First-principles data

Hf3ZrSeTe7, Bi substituting for Hf (site 1 of 3) in a sheet, 1 in 12 | BEEF-vdW (remark: doubtful) | work function Φ 5.22 eV
Ag2AlTe3 (space group Cc), (010)-oriented surface, 13.3 Å film | r2SCAN+SOC | work function Φ 5.56 eV